DFT results

| Formula | Space group | Method | Elastic Debye temperature [K] |
|---|---|---|---|
| As2Ga4InP3 | Cm, No. 8 | GFN1-xTB (tight binding) | 319.3 |
| CdMg4S3Se2 | R3m | GGA-PBEsol | 264.3 |
| C2NbTa | P-6m2, No. 187 | GGA-PBEsol | 552.7 |
| AgBr2Na | P4/mmm, No. 123 | BLYP | 161.5 |